DFT results

| compound | case | functional | remark | common logarithm of the rate coefficient in s⁻¹ for reaction from the adsorbed state at T = 100 °C | common logarithm of the rate coefficient in s⁻¹ for reaction from the adsorbed state at T = 200 °C | common logarithm of the rate coefficient in s⁻¹ for reaction from the adsorbed state at T = 300 °C | common logarithm of the rate coefficient in s⁻¹ for reaction from the adsorbed state at T = 400 °C |
|---|---|---|---|---|---|---|---|
| α-cristobalite SiO2(101) with a single-silanol surface concentration of 4.9 × 10¹⁴ cm⁻² | reaction O-AlMe2* + tBuOH → O-AlMe(OtBu)* + CH4 (co-reactant's ligand exchange; following O-H* + AlMe3 → O-AlMe2* + CH4; the grafted Al is bonded to one O and one OH of the surface), 1.63 nm² surface cell | transition-state theory on HSE06-D3(BJ)//r²SCAN+rVV10 with a ωB97M-V cluster correction | r2SCAN+rVV10 missed its lab check on barriers | 0.8 | 3.3 | 4.9 | 6.1 |